DFT results

unpassivated Rh(111) surface, reaction Cl* + SiMe3* → SiMe3Cl (ligand's removal by a reducing agent's fragment; following SiMe3Cl → SiMe3* + Cl*; the grafted Si is bonded to one Rh of the surface), A = 0.99 nm² per surface cell
functional: r2SCAN+rVV10
remark: r2SCAN+rVV10's magnetism here may be an artefact
d(Si–Cl) at the TS (bond formed): 2.42 Å
TS bond length of the Si–Rh bond that is cleaved: 3.97 Å
TS bond length r(Cl–Rh), shortest of 3 bonds broken in the reaction: 2.45 Å
TS bond length r(Cl–Rh), longest of 3 bonds broken in the reaction: 4.52 Å
lower bound on the imaginary mode frequency at the first-order saddle point: 169 cm^-1

4H-SiC(0001) with a monolayer of H (one on each outermost Si atom), etch step (*C)3Si• + BCl3(g) → (*C)3SiCl + BCl2(g) (the dangling bond taking Cl from BCl3), simulation cell of 0.98 nm²
functional: r2SCAN+rVV10
remark: on the hexagonally stacked one of this polytype's two terraces
Si-Cl distance at the transition state (a bond that the reaction forms): 2.31 Å
scissile Cl–B bond length in the transition structure: 1.99 Å
lower-bound value of the transition structure's imaginary frequency: 230 cm^-1